Simulation summary

MACE-MPA-0 (machine-learned potential) gives Ag5NiSn2 (Pmm2) a volume per atom of 18.3 Å^3/atom.
GGA-PBE predicts that Sr2TiMoO6 (P4/mmm) has an E_form of -2.80 eV atom⁻¹.